Task: estimate the rVV10 result for triclinic C5H5NO3 in P-1, no. 2.
Answer: theoretical bandgap 3.25 eV

Task: estimate the SevenNet-l3i5 (machine-learned potential) result for rhombohedral Ag3FS3Te in R3m, no. 160.
Answer: mean atomic volume 24.4 A^3/atom

Q: What does LDA (VWN) give for hexagonal indium antimonide InSb in P6_3/mmc, no. 194 (at 1 GPa)?
A: The D(E) averaged from about 0.2 eV below to about 0.2 eV above E_F is 0.524 states/eV per atom.

Task: estimate the hybrid DFT (HSE06) result for Mg2SnSi2O8 in C2/m.
Answer: enthalpy of formation -2.51 eV/atom